First-principles data

Crystal	Theory	Result
Σ5(210) rhodium grain boundary with co-segregated interstitial sulfur (site 1) and interstitial carbon (site 2)	r2SCAN meta-GGA	segregation energy per defect -1.10 eV; boundary energy -0.715 J/m²; excess volume 1.82 Å
Ru (10-11) GB with S at both interstitial site 1 and the small-volume substitutional site	LDA (Quantum ESPRESSO, on a learned potential's structure)	segregation energy per defect -1.14 eV; boundary energy -2.16 J/m²
Co Σ27(115) GB with B segregated to the small-volume substitutional site	PET-OMATPES (a learned potential, grain ang: 16, relaxed ang: 12)	segregation energy per defect -1.77 eV; excess volume 0.368 Å
(10-15) grain boundary in Ru with interstitial C at site 2, substitutional C at the loose site and substitutional S at the tight site	r2SCAN meta-GGA	segregation energy per defect -1.11 eV; excess volume 0.991 Å; specific resistance 0.8883 fΩ m²
Σ13(510) grain boundary in copper with sulfur replacing the host atoms at the expanded site and the compressed site	PET-MAD (a learned potential)	segregation energy per defect -0.749 eV; excess volume 1.21 Å
Ru (10-15) GB with O_i (site 1) + C_Ru (loose site) + S_Ru (tight site)	PET-MAD (a learned potential)	segregation energy per defect -1.04 eV; boundary energy 0.178 J/m²; excess volume 1.01 Å
a Σ11(113) grain boundary in Cu with C in hole 1 and S for its roomy atom	r2SCAN (our DFT code, relaxing)	segregation energy per defect -0.302 eV; boundary energy -0.554 J/m²; excess volume 2.12 Å; specific resistance 0.908 fΩ m²
Σ13(134) Cu grain boundary with C at interstitial site 1 and C substituted at the tight site	r2SCAN (our DFT code, on a learned potential's structure, mesh ang: 32)	segregation energy per defect -1.32 eV; boundary energy -0.353 J/m²
B-doped W Σ5(310) grain boundary (interstitial site 1, 2× cell)	PET-MAD (a learned potential)	segregation energy per defect -4.14 eV; boundary energy 0.0586 J/m²; excess volume 0.413 Å
Mo Σ3(110) twist GB with O_i at site 1	r2SCAN meta-GGA	segregation energy per defect -1.61 eV; boundary energy -0.521 J/m²; excess volume 0.312 Å; specific resistance 1.157 fΩ m²
Σ11(113) grain boundary in Ir with substitutional S at the loose site in a 3-fold supercell	r2SCAN meta-GGA	segregation energy per defect -0.706 eV; excess volume 0.569 Å
a (11-24) grain boundary in Ru with O in hole 1	PET-MAD (a learned potential)	segregation energy per defect -0.97 eV; boundary energy 1.21 J/m²; excess volume 0.418 Å
S-doped W Σ5(310) grain boundary (interstitial site 1, 2× cell)	PET-MAD (a learned potential)	segregation energy per defect -3.50 eV; excess volume 0.533 Å
Σ19(331) boundary in rhodium with fluorine replacing the host atom at the spacious site	r2SCAN meta-GGA	segregation energy per defect -2.41 eV; boundary energy -1.19 J/m²; excess volume 0.903 Å; specific resistance 0.5966 fΩ m²
Mo Σ13(510) grain boundary (configuration 2, spacious and tight atomic sites both vacant)	PET-MAD (a learned potential)	segregation energy per defect -2.62 eV; boundary energy 2.05 J/m²; excess volume 0.231 Å
Σ13(320) Mo grain boundary with S at interstitial site 1 and S substituted at the tight site	PET-MAD (a learned potential)	segregation energy per defect -1.72 eV; boundary energy 0.15 J/m²; excess volume 0.730 Å
Σ5(310) cobalt grain boundary with carbon occupying interstitial position 1	r2SCAN meta-GGA	segregation energy per defect -0.904 eV; boundary energy 0.621 J/m²; excess volume 0.232 Å; specific resistance 0.8702 fΩ m²
a Σ17(530) grain boundary in Mo with C in hole 1	PET-MAD (a learned potential)	segregation energy per defect -1.69 eV; boundary energy 0.846 J/m²; excess volume 0.228 Å
a Σ3(112) grain boundary in Mo with O in hole 3 and S for its roomy atom, in a 3-fold cell	PET-MAD (a learned potential)	segregation energy per defect -1.03 eV; boundary energy -0.314 J/m²; excess volume 0.663 Å
Σ27(115) grain boundary in Rh with H at interstitial site 2 and substitutional P at the tight site	PET-MAD (a learned potential)	segregation energy per defect -0.484 eV; excess volume 1.05 Å
Σ17(223) GB of Cu with O inserted in cavity 1	PET-MAD (a learned potential)	segregation energy per defect -0.888 eV; excess volume 0.323 Å
Rh Σ3(111) GB with interstitial P at site 1	PET-MAD (a learned potential)	segregation energy per defect -0.35 eV; boundary energy -0.848 J/m²; excess volume 1.57 Å
(11-24) grain boundary in ruthenium doped substitutionally with carbon at the site of small local atomic volume	PET-MAD (a learned potential)	segregation energy per defect -0.577 eV; boundary energy 1.41 J/m²; excess volume 0.362 Å
Σ11(113) Rh GB with C inserted interstitially at position 1	r2SCAN (our DFT code, relaxing)	segregation energy per defect -0.0424 eV; boundary energy 0.431 J/m²; excess volume 0.518 Å; specific resistance 0.4291 fΩ m²
Σ5 (100) twist grain boundary in Cu (structure 2) with a vacancy at the tight site in a 3-fold supercell	r2SCAN meta-GGA	segregation energy per defect -0.22 eV; boundary energy 1.19 J/m²; excess volume 0.500 Å
Σ5(310) copper grain boundary with phosphorus occupying interstitial position 1	r2SCAN (VASP, on a learned potential's structure, mesh ang: 32)	segregation energy per defect -0.448 eV
a Σ13(510) grain boundary in Cu with O in hole 2 and S for its tight atom	PET-MAD (a learned potential)	segregation energy per defect -0.978 eV; boundary energy -0.0325 J/m²; excess volume 0.885 Å
Σ = 7 (123) CSL boundary in tungsten with O inserted at interstitial position 1 and Si in place of W at the roomy position	PET-MAD (a learned potential, grain ang: 16, relaxed ang: 11)	segregation energy per defect -1.94 eV; excess volume 1.30 Å
Σ5(310) Mo grain boundary with S at interstitial site 1 and Cl at the loose substitutional site	PET-MAD (a learned potential)	segregation energy per defect -2.32 eV; boundary energy -3.09 J/m²; excess volume 1.90 Å
a (10-14) grain boundary in Ru with its roomy atom taken out and its tight atom taken out	r2SCAN (our DFT code, on a learned potential's structure, mesh ang: 32)	segregation energy per defect -1.51 eV; boundary energy 3.42 J/m²
ruthenium (11-21) grain boundary containing interstitial carbon (site 1) and interstitial boron (site 2)	PET-MAD (a learned potential)	segregation energy per defect -0.201 eV; boundary energy 0.374 J/m²; excess volume 0.599 Å
Co Σ5(210) GB (2× cell) with H_i (site 1) + S_Co (tight site)	PET-OMATPES (a learned potential)	segregation energy per defect -0.609 eV; boundary energy 0.805 J/m²; excess volume 0.650 Å